First-principles data

At the PBEsol on HSE06 geometries level, the vacancy-Sn pair (VZn–SnZn) in wurtzite zinc oxide (P6_3mc, no. 186) (charge +2, spin 1, about Cs symmetry, nucleus: Zn with 4 O at 1.94 to 2.01 Å, 2.01 Å from the atom with the most spin, mean of 2 alike) shows a CQ(⁶⁷Zn) of 12.8 MHz and a net spin within the atom's Voronoi cell of 0.019 electrons.